Calculated properties

According to DFT-PBEsol, CdMnS₂ (Cm, No. 8) (on the lattice of CdZnS2) has a net magnetization of 1.25 Bohr magnetons per atom.
According to DFT-PBEsol, Eu₂STe (P4/mmm, No. 123) has a net magnetization of 3.49 Bohr magnetons per atom.
According to PBE+D3(BJ)+U, SrEu (Cmmm) (+4.5% shear strain between [010] and [001]) has a net magnetization of 0.00 Bohr magnetons per atom.
According to AM05, MnCo₃Ni (R3m, No. 160) (at 6 GPa) has a net magnetization of 0.73 Bohr magnetons per atom.
According to HSE03, SiVN₂F₂ (Pm, No. 6) has a net magnetization of 0.17 Bohr magnetons per atom.
According to DFT-PBEsol, CrCoCl₄ (Cmmm, No. 65) (at 2 GPa) has a net magnetization of 0.17 Bohr magnetons per atom.
According to DFT-PBE, TiTaO4 (I-4m2) (+3% uniaxial strain along [100]) has a net magnetization of 0.12 Bohr magnetons per atom.
According to DFT-PBE, CaFeOS (Cmc2₁, No. 36) (-1.5% biaxial strain in the (001) plane) has a net magnetization of 0.00 Bohr magnetons per atom.
At the DFT-PBE level, HfZr₂VN₄ (Pmm2, No. 25) shows a net magnetization of 0.18 Bohr magnetons per atom.
At the RPBE level, CrC₂ (P6/mmm, No. 191) (on the lattice of CrB2) shows a net magnetization of 0.68 Bohr magnetons per atom.
At the LAK level, neodymium orthoferrite (Pm3̄m, No. 221) (at 5 GPa) (remark: not the ground state) shows a net magnetization of 1.47 Bohr magnetons per atom.
According to DFT-PBEsol, orthorhombic PVO₄ (Cmcm, No. 63) (-3.6% uniaxial strain along [100]) (remark: not the ground state) has a net magnetization of 0.33 Bohr magnetons per atom.
At the vdW-DF level, AgCuCo (I4mm, No. 107) (at 3 GPa) shows a net magnetization of 0.54 Bohr magnetons per atom.
According to DFT-PBE, MnIn₂O₄ (Fd3̄m, No. 227) (+1.5% biaxial strain in the (001) plane, other dimensions held) has a net magnetization of 0.00 Bohr magnetons per atom.
At the DFT-PBEsol level, Li₇Mn₄CoO₁₂ (C2, No. 5) (+2% biaxial strain in the (001) plane, other dimensions held) (remark: not the ground state) shows a net magnetization of 0.58 Bohr magnetons per atom.
According to DFT-r2SCAN, CaVBO₄ (Ccc2, No. 37) has a net magnetization of 0.29 Bohr magnetons per atom.
At the DFT-PBEsol level, Fe₂PdNiB₂ (Cm, No. 8) (+4.5% shear strain between [100] and [010]) shows a net magnetization of 0.71 Bohr magnetons per atom.
At the DFT-PBEsol level, NaLaRu₂O₆ (P4/mmm, No. 123) shows a net magnetization of 0.09 Bohr magnetons per atom.
According to DFT-PBE, cubic potassium hexabromorhenate(IV) (Fm3̄m, No. 225) (+2% biaxial strain in the (111) plane) (remark: not the ground state) has a net magnetization of 0.33 Bohr magnetons per atom.
At the rev-vdW-DF2 level, H₂NiO₂ (P3̄m1, No. 164) (+0.75% biaxial strain in the (0001) plane) shows a net magnetization of 0.40 Bohr magnetons per atom.
At the LDA+U level, A-site-ordered perovskite SrCu₃Ru₄O₁₂ shows a net magnetization of 0.02 Bohr magnetons per atom.
In experiments on unstrained CoPd (Fm-3m), the saturation moment per atom is 1.16 μB (extrapolated to 0 K and infinite field, magnetic induction). According to DFT-PBEsol, CoPd (P-6m2) (on the lattice of CoCu) has a net magnetization of 1.01 Bohr magnetons per atom.
According to DFT-PBEsol, NiW (P4/mmm, No. 123) (on the lattice of NiFe) has a net magnetization of 0.00 Bohr magnetons per atom.
At the PBE+U level, Rb₃NiGe₂O₇ (C2/c, No. 15) shows a net magnetization of 0.23 Bohr magnetons per atom.